tetragonal aluminum niobate (I4₁md, #109) by r2SCAN → B0 229 GPa
hexagonal Ti₅Sn₃(10-11) (P6₃/mcm, #193) by r2SCAN → E_vac − EF 4.00 eV
orthorhombic ordered K₀.₅Na₀.₅LiMgSiS₄(1 0 1) (Pca2₁, #29) by r2SCAN+rVV10 (remark: perhaps lowered by a distortion) → surface energy σ 0.62 J/m²
V2CH (P-3m1), (01-12) surface by r2SCAN → E_vac − EF 3.54 eV
rhombohedral LaYZn₂P₂O₂ (R3m, #160), temperature: 300 by Boltzmann equation in PET-MAD, on a structure that the potential relaxed and DFT didn't → κC/(κP + κC) at 300 K (phonon BTE, ML potential) 2.53 %, MLIP-BTE ratio of four-phonon to total scattering for heat-conducting modes at T = 300 K 6.6 %, MFP below which phonons contribute 50% of κ_lat at 300 K (ML potential, BTE) 49.3 nm, lattice thermal conductivity along the a axis at 300 K from the Boltzmann transport equation with a machine learning interatomic potential 8.00 W/(m K), κph,b (300 K, MLIP + BTE) 8.00 W/(m K), κph ∥ c (300 K, BTE, ML potential) 3.62 W/(m K)
tetragonal Ac₂InGe₂(1 1 0) (P4/mbm, #127) by PBEsol → E_vac − EF 3.22 eV
clinocervantite (diantimony tetroxide), (1 0 0) surface by r2SCAN+rVV10 → VBM depth below vacuum 6.23 eV
V6PtBe (Pm-3) by r2SCAN (remark: the magnetic order is undecided) → maximum local moment m_max 0.19 Bohr magnetons, magnetisation μ0M 0.00 T, modulus of the electron spin polarization P(EF) 0.00 %, energy advantage of parallel spin alignment over the best alternative arrangement 0.0 meV per magnetic atom